DFT results

We ran r²SCAN with HSE06 band edges on Br on Se's site in Cu3PSe4 [I-42m] (remark: further charges may be stable) and found that its unpaired electrons (charge 0) is 1 and its unpaired electrons (charge -1) is 0.00.
We ran r²SCAN with HSE06 band edges on the point defect Pd(i) in anatase titanium(IV) oxide (remark: further charges may be stable) and found that its unpaired electrons (charge +4) is 0.00, its unpaired electrons (charge +2) is 0.00, its unpaired electrons (charge +1) is 1 and its unpaired electrons (charge 0) is 0.00.
When the point defect N(O) in orthorhombic MgSO4 (anhydrous magnesium sulfate) [Pnma] (site 4c at 0.35 0.25 0.46) is calculated with r²SCAN with HSE06 band edges, the unpaired electrons (charge +1) is 2, the unpaired electrons (charge 0) is 1 and the unpaired electrons (charge -1) is 0.00.
When the point defect Cl(O) in tetragonal Ag2CdO4 (silver cadmium oxide) [I4_1/a] is calculated with r²SCAN with HSE06 band edges (remark: further charges may be stable), the unpaired electrons (charge +1) is 0.00 and the unpaired electrons (charge 0) is 1.